Compound & Space group & Method & Remark & Formation enthalpy [eV/atom] \\
\hline
Cd3HgS3Se & Pm & r²SCAN+D4 & - & -0.69 \\
Zn$_{2}$InPdBa & I4mm, #107 & DFT-PBEsol & - & -0.36 \\
ZnAu$_{3}$Hf$_{2}$ & P4mm, #99 & DFT (LDA) & - & -0.45 \\
Na2CaPbCl6 & R3 & DFT (LDA) & - & -2.08 \\
Ga4Te5Se & P1 & DFT-PBEsol & - & -0.32 \\
Tl$_{2}$Mg$_{6}$N & Fm$\bar{3}$m, #225 & WC & - & -0.32 \\
CuCd$_{2}$MgO$_{4}$ & R3m, #160 & DFT-HSE06 & doubtful: it includes the strain energy of another functional's geometry & -1.23 \\
In4GeSb2S & I-42m & PET-MAD-S 1.6+D3(BJ) (machine-learned potential) & - & -0.23 \\